Zr3NbN (space group Pm-3m) by DFT-r2SCAN => mass density 6.95 g/cm³, decomposition energy (negative if stable) 78 meV/atom, cohesive energy E_c 6.41 eV per atom, DOS at the Fermi level 0.57 per eV per atom
cubic ZnS(110) deposited on rock-salt MgO(100) by r²SCAN+rVV10 with HSE06 band edges => valence-band offset (ZnS minus MgO) -0.255 eV, conduction-band offset (ZnS minus MgO) -3.54 eV